First-principles data

1. gas-phase protonolysis of the Rh–Cp bond in CpRh(CO)2 by PH3, giving Rh(PH2)(CO)2 + CpH: ωB97M-V//ωB97X-D3(BJ) (remark: this method missed its lab check on transition metals' reaction enthalpies) enthalpy change of the reaction at 298 K 143.8 kJ mol⁻¹, reaction Gibbs energy ΔrG at 100 °C and 1 bar 131.7 kJ mol⁻¹, reaction Gibbs energy ΔrG at 200 °C and 1 bar 128.3 kJ mol⁻¹, reaction Gibbs energy ΔrG at 300 °C and 1 bar 124.9 kJ mol⁻¹, reaction Gibbs energy ΔrG at 400 °C and 1 bar 121.4 kJ mol⁻¹
2. α-cristobalite SiO2(101) surface with 4.9 single silanol groups per nm², band of the antisymmetric Si-O stretch of O bonded to C and Si (mixed with the O-C stretch of CH3 bonded to O; 2 modes per cell) at the reacting site after the step O-H* + Si(nPr)(OMe)3 → O-Si(OMe)3* + C3H8, 1.6 nm² cell: r2SCAN+rVV10 (remark: such values missed their lab check in r2SCAN+rVV10; the product may have lower forms) intensity-weighted centroid of the harmonic frequencies 848 cm-1, harmonic wavenumber after deuteration (H → D) 760 cm-1